DFT results

bare Cu(111) surface, surface Cu atom (bonded to 9 Cu, and to N of the adsorbate; 0.1 Å above the adsorbate-free surface's top heavy atom) beside intact adsorbed NH3, adsorbed at an areal density of 1.14/nm² by RPBE ΔSCF on r2SCAN+rVV10 geometries => binding energy of the Cu 2p3/2 photoemission line (zero at the Fermi level, calibrated using one measured line) 932.53 eV, Cu 2p3/2 core-level shift with respect to the substrate line -0.28 eV